Calculations on NiIr5Zn6 [Cmmm] with r2SCAN meta-GGA yield an interband contribution to ε2 at 0.5 eV of 64, an interband contribution to ε2 at 0.75 eV of 29, an interband contribution to ε2 at 1 eV of 17, an interband contribution to ε2 at 1.25 eV of 12, an interband contribution to ε2 at 1.5 eV of 10 and an interband contribution to ε2 at 2 eV of 12.